rev-vdW-DF2 run on Ti₂CaSrO₆ [I4mm] finished: mean electron effective mass = 0.60 electron masses
PBEsol run on Zn₂CaS₂Se [P3m1] finished: mean electron effective mass = 0.16 electron masses
vdW-DF run on AuCuIn2O4 [C2/m], -0.8% uniaxial strain along [100] finished: mean electron effective mass = 0.53 electron masses
r2SCAN run on Al4SbAs3 [P-43m] finished: mean electron effective mass = 0.18 electron masses